| Crystal | System | Theory | Remark | Closest Cu-Ti separation at the solute atom [Å] | Closest Cu-Ru separation at the solute atom [Å] | Closest Cu-N separation at the solute atom [Å] | net Bader charge of the Cu solute [e] | on-site moment of the Cu solute by Hirshfeld population analysis [μB] | Cu solute Voronoi volume [Å3] |
|---|---|---|---|---|---|---|---|---|---|
| Cu at the coincidence interface of Ru(0001) with TiN(001) | most stable site, one solute atom per 1.01 nm², matched at 16:11 surface cells, rotated by 4.3°, TiN strained by 3.1% and -0.2% | r²SCAN | an idealized interface, with no sites tried inside the TiN | 2.48 | 2.49 | 3.21 | -0.18 | 0.00 | 13.3 |